Calculated properties

r2SCAN run on SrRuIr2Ga4 [R-3m] finished: unsigned quadrupole coupling constant (QCC) of Ru = 33.4 MHz, highest Ru NQR frequency = 10.0 MHz
r2SCAN+U+rVV10 run on SrMnCl4 [I4_1/amd] finished: unsigned quadrupole coupling constant (QCC) of Mn = 25.3 MHz, highest Mn NQR frequency = 7.59 MHz, Cl-site V_zz = 6.37 ×10²¹ V/m², asymmetry parameter η of the Cl EFG tensor = 0.64, unsigned quadrupole coupling constant (QCC) of Cl = 12.6 MHz, highest Cl NQR frequency = 6.71 MHz
r2SCAN+U+rVV10 run on MnInIBr4 [C2/m] finished: unsigned quadrupole coupling constant (QCC) of In = 203 MHz, highest In NQR frequency = 32.8 MHz, I-site V_zz = -29.6 ×10²¹ V/m², asymmetry parameter η of the I EFG tensor = 0.25, unsigned quadrupole coupling constant (QCC) of I = 492 MHz, highest I NQR frequency = 146 MHz
r2SCAN run on ScFeNiGe2 [I-4m2] finished: unsigned quadrupole coupling constant (QCC) of Ge = 20.5 MHz, highest Ge NQR frequency = 3.19 MHz
r2SCAN run on CaTi(PO4)2 [P-3m1] finished: unsigned quadrupole coupling constant (QCC) of Ti = 5.33 MHz, highest Ti NQR frequency = 1.14 MHz, P-site V_zz = -4.05 ×10²¹ V/m², asymmetry parameter η of the P EFG tensor = 0.00
r2SCAN run on Ba2ZnGa4Si3 [P-4m2] finished: unsigned quadrupole coupling constant (QCC) of Zn = 11.1 MHz, highest Zn NQR frequency = 3.34 MHz
r2SCAN run on Ag6Ga2Al [P-1] finished: unsigned quadrupole coupling constant (QCC) of Al = 3.49 MHz, highest Al NQR frequency = 0.971 MHz
r2SCAN run on Ni2MnAl [I4/mmm] finished: unsigned quadrupole coupling constant (QCC) of Mn = 0.663 MHz, highest Mn NQR frequency = 0.199 MHz, Al-site V_zz = 0.21 ×10²¹ V/m², asymmetry parameter η of the Al EFG tensor = 0.00, unsigned quadrupole coupling constant (QCC) of Al = 0.748 MHz, highest Al NQR frequency = 0.224 MHz
r2SCAN run on ordered Ba0.5Sr0.5F2 [I4_1/amd] finished: unsigned quadrupole coupling constant (QCC) of Sr = 6.57 MHz, highest Sr NQR frequency = 1.09 MHz, F-site V_zz = 0.69 ×10²¹ V/m², asymmetry parameter η of the F EFG tensor = 0.48
r2SCAN+rVV10 run on RbK2GaI4 [P2/m] finished: unsigned quadrupole coupling constant (QCC) of Ga = 1.04 MHz, highest Ga NQR frequency = 0.559 MHz
r2SCAN+rVV10 run on K5BaZrAs4 [Cc] finished: unsigned quadrupole coupling constant (QCC) of Zr = 7.93 MHz, highest Zr NQR frequency = 2.19 MHz
r2SCAN+U run on K2SrCu(NO2)6 [Fmmm] finished: unsigned quadrupole coupling constant (QCC) of Sr = 19.2 MHz, highest Sr NQR frequency = 3.19 MHz, Cu-site V_zz = -16.2 ×10²¹ V/m², asymmetry parameter η of the Cu EFG tensor = 0.12, unsigned quadrupole coupling constant (QCC) of Cu = 86.1 MHz, highest Cu NQR frequency = 43.2 MHz
r2SCAN run on SrPdCu2 [Pmmn] finished: unsigned quadrupole coupling constant (QCC) of Pd = 86.1 MHz, highest Pd NQR frequency = 25.8 MHz, Cu-site V_zz = 6.19 ×10²¹ V/m², asymmetry parameter η of the Cu EFG tensor = 0.04, unsigned quadrupole coupling constant (QCC) of Cu = 32.9 MHz, highest Cu NQR frequency = 16.5 MHz
r2SCAN+U+rVV10 run on NiHCl4 [P-1] finished: unsigned quadrupole coupling constant (QCC) of H = 0.159 MHz, highest H NQR frequency = 0.121 MHz
r2SCAN run on Sc5Ga2As2 [Cmce] finished: unsigned quadrupole coupling constant (QCC) of As = 10.1 MHz, highest As NQR frequency = 5.18 MHz
r2SCAN+rVV10 run on BaSrSb2As2 [Pm] finished: unsigned quadrupole coupling constant (QCC) of Sr = 4.54 MHz, highest Sr NQR frequency = 0.696 MHz
r2SCAN run on RbAsClF3 [P-1] finished: unsigned quadrupole coupling constant (QCC) of As = 179 MHz, highest As NQR frequency = 89.8 MHz, Cl-site V_zz = -4.15 ×10²¹ V/m², asymmetry parameter η of the Cl EFG tensor = 0.23, unsigned quadrupole coupling constant (QCC) of Cl = 8.19 MHz, highest Cl NQR frequency = 4.13 MHz
r2SCAN run on In2Ga2Ge [P4/mbm] finished: unsigned quadrupole coupling constant (QCC) of Ga = 15.6 MHz, highest Ga NQR frequency = 8.48 MHz, Ge-site V_zz = 6.26 ×10²¹ V/m², asymmetry parameter η of the Ge EFG tensor = 0.00, unsigned quadrupole coupling constant (QCC) of Ge = 29.7 MHz, highest Ge NQR frequency = 4.94 MHz
r2SCAN run on CoNi2Pt8 [C2/m] finished: unsigned quadrupole coupling constant (QCC) of Ni = 17.9 MHz, highest Ni NQR frequency = 9.02 MHz
r2SCAN run on HfNb(PO4)3 [R3c] finished: unsigned quadrupole coupling constant (QCC) of Nb = 3.58 MHz, highest Nb NQR frequency = 0.596 MHz, P-site V_zz = -2.22 ×10²¹ V/m², asymmetry parameter η of the P EFG tensor = 0.43
r2SCAN+rVV10 run on Ba3MoN3 [P6_3/m] finished: unsigned quadrupole coupling constant (QCC) of Mo = 16.1 MHz, highest Mo NQR frequency = 4.82 MHz, N-site V_zz = 4.60 ×10²¹ V/m², asymmetry parameter η of the N EFG tensor = 0.58, unsigned quadrupole coupling constant (QCC) of N = 2.27 MHz, highest N NQR frequency = 2.04 MHz
r2SCAN run on CuMnHfSe4 [Imma] finished: unsigned quadrupole coupling constant (QCC) of Mn = 10.6 MHz, highest Mn NQR frequency = 3.18 MHz, Hf-site V_zz = 4.84 ×10²¹ V/m², asymmetry parameter η of the Hf EFG tensor = 0.36, unsigned quadrupole coupling constant (QCC) of Hf = 394 MHz, highest Hf NQR frequency = 83.4 MHz
r2SCAN+rVV10 run on Ba4SbTe2I [P2/m] finished: unsigned quadrupole coupling constant (QCC) of I = 85.8 MHz, highest I NQR frequency = 25.5 MHz
r2SCAN run on SrMg2PtIn [I4mm] finished: unsigned quadrupole coupling constant (QCC) of Mg = 4.75 MHz, highest Mg NQR frequency = 1.27 MHz, In-site V_zz = -10.9 ×10²¹ V/m², asymmetry parameter η of the In EFG tensor = 0.00, unsigned quadrupole coupling constant (QCC) of In = 204 MHz, highest In NQR frequency = 34.0 MHz
r2SCAN run on NiIrGa2 [P4/mmm] finished: unsigned quadrupole coupling constant (QCC) of Ga = 5.18 MHz, highest Ga NQR frequency = 2.59 MHz
r2SCAN run on Ti4NbC3N2 [R-3m] finished: unsigned quadrupole coupling constant (QCC) of N = 0.145 MHz, highest N NQR frequency = 0.108 MHz
r2SCAN run on NbNi2Ir [Pmmn] finished: unsigned quadrupole coupling constant (QCC) of Ni = 1.43 MHz, highest Ni NQR frequency = 0.763 MHz
r2SCAN run on BaAuGe [P6_3/mmc] finished: unsigned quadrupole coupling constant (QCC) of Ge = 32.1 MHz, highest Ge NQR frequency = 5.35 MHz
r2SCAN run on CaTiRuO6 [P-3] finished: unsigned quadrupole coupling constant (QCC) of Ru = 20.0 MHz, highest Ru NQR frequency = 6.01 MHz
r2SCAN run on Ni2TiSn [P6_3/mmc] finished: unsigned quadrupole coupling constant (QCC) of Ti = 22.5 MHz, highest Ti NQR frequency = 4.83 MHz, Sn-site V_zz = 22.0 ×10²¹ V/m², asymmetry parameter η of the Sn EFG tensor = 0.00
r2SCAN run on Ti4InBiN2 [P-6m2] finished: unsigned quadrupole coupling constant (QCC) of Bi = 535 MHz, highest Bi NQR frequency = 89.1 MHz, N-site V_zz = -0.41 ×10²¹ V/m², asymmetry parameter η of the N EFG tensor = 0.00, unsigned quadrupole coupling constant (QCC) of N = 0.201 MHz, highest N NQR frequency = 0.151 MHz
r2SCAN run on Hf3GeAs2 [Immm] finished: unsigned quadrupole coupling constant (QCC) of As = 7.67 MHz, highest As NQR frequency = 3.84 MHz